Computed values

Li2FeF5 (C2/c), at 300 K
functional: r²SCAN+U
lattice thermal conductivity (a): 1.9 W/(m K)
lattice thermal conductivity (b): 2.1 W/(m K)
lattice thermal conductivity (c): 2.5 W/(m K)

MoSr3O6 (R-3, no. 148), 300 K
functional: r²SCAN
lattice thermal conductivity: 5.3 W/(m K)
isotopically pure lattice thermal conductivity: 5.3 W/(m K)
lattice thermal conductivity in 100 nm grains: 3.1 W/(m K)
lattice thermal diffusivity: 2.5 mm²/s
isochoric heat capacity: 2.12 MJ/(m³ K)
heat capacity weighted anharmonic linewidth percent of frequency: 2.5

t-lanthanum vanadate, 600 K
functional: r²SCAN
lattice thermal conductivity: 4.0 W/(m K)
isotopically pure lattice thermal conductivity: 4.0 W/(m K)
lattice thermal conductivity in 100 nm grains: 3.3 W/(m K)
lattice thermal diffusivity: 1.6 mm²/s
isochoric heat capacity: 2.49 MJ/(m³ K)
heat capacity weighted anharmonic linewidth percent of frequency: 4.1

SnCa3Te4 (P4/mmm, no. 123), 300 K
functional: r²SCAN+rVV10
lattice thermal conductivity: 3.7 W/(m K)
isotopically pure lattice thermal conductivity: 3.8 W/(m K)
lattice thermal conductivity in 100 nm grains: 2.9 W/(m K)
lattice thermal diffusivity: 3.0 mm²/s
isochoric heat capacity: 1.26 MJ/(m³ K)
heat capacity weighted anharmonic linewidth percent of frequency: 2.2